Simulation summary

monoclinic HfO₂ in P2₁/c, monoclinic, point defect Coᵢ, charge +1, spin 1, about Ci symmetry, nucleus: Co with 4 O at 2.00 to 2.04 Å and 2 Hf at 2.48 Å, part of the defect and with the most spin
functional: DD-PBE0 on HSE06 geometries
remark: transition-metal guests' couplings missed their lab check; the orbital term is left out, and may be large
isotropic hyperfine coupling constant of ⁵⁹Co: -107 MHz
axial part (A_∥ − A_iso)/2 of the ⁵⁹Co hyperfine coupling: 45.0 MHz

4H-SiC in P63mc, Co on Si's site, 4H polytype, charge -2, spin 3/2, on the hexagonal site of Si, about C3v symmetry, nucleus: Co with 4 C at 2.02 to 2.03 Å, part of the defect and with the most spin
functional: DD-PBE0 on HSE06 geometries
remark: transition-metal guests' couplings missed their lab check; the orbital term is left out, and may be large
isotropic hyperfine coupling constant of ⁵⁹Co: -77.1 MHz
axial part (A_∥ − A_iso)/2 of the ⁵⁹Co hyperfine coupling: -1.55 MHz

Si, C_Si–Coᵢ center, charge 0, spin 1/2, about C2v symmetry, nucleus: Co with 9 Si at 2.34 to 2.66 Å, part of the defect and with the most spin
functional: PBEsol on HSE06 geometries
remark: transition-metal guests' couplings missed their lab check; the orbital term is left out, and may be large
isotropic hyperfine coupling constant of ⁵⁹Co: -113 MHz
axial part (A_∥ − A_iso)/2 of the ⁵⁹Co hyperfine coupling: -102 MHz